First-principles data

NiO2, 2D sheet, 2L, θ = 0°, O aligned over a deeper O atom by HSE06+D3 => electron affinity 6.8 eV
Mn2SSe2, sheet, two layers, turned 180°, Se over S by rVV10 => work function 5.4 eV
tetragonal ScSeF in P4/nmm, no. 129 by DFT (LDA) => calculated band gap 0.5 eV
cubic Sr2Au in Fm-3m, no. 225 by PET-OMat-S (machine-learned potential) => bulk modulus 25 GPa
tetragonal ordered Ta2Mo0.5W0.5Fe in P4/mmm, no. 123, m/n superlattice, m = 1, n = 1 by DFT (LDA) => calculated band gap 0.0 eV
hexagonal TiCuAu in P6/mmm, no. 191, m/n superlattice, m = 1, n = 1 by DFT (LDA) => density of states within about 0.4 eV of the Fermi level 0.744 states/eV per atom
monoclinic IrRhCo8 in P2/m, no. 10, m/n superlattice, m = 1, n = 1 by DFT-PBEsol => mean distance from Ir to its 12 nearest neighbours 2.540 Å, mean distance from Rh to its 12 nearest neighbours 2.538 Å
orthorhombic LaCoInGaBi in Pmm2, no. 25, m/n superlattice, m = 2, n = 2 by DFT-PBEsol => calculated band gap 0.0 eV
orthorhombic Mg2TiVIr2Zn2 in Pmn2_1, no. 31, m/n superlattice, m = 2, n = 2 by DFT (LDA) => bulk modulus 167 GPa
orthorhombic HfVNi2Ge2 in Pmm2, no. 25, m/n superlattice, m = 2, n = 2 by PET-OMat-S (machine-learned potential) => formation energy -0.4 eV/atom
4H-ZnSe by PBEsol+D3(BJ) => calculated band gap 1.2 eV; vs observed: ZnSe (phase not stated): band gap 2.7 eV (300 K, direct; zincblende and wurtzite not distinguished)
PdAu in Pm-3m, 1 + 1 superlattice by DFT (LDA) => volume 15 Å³/atom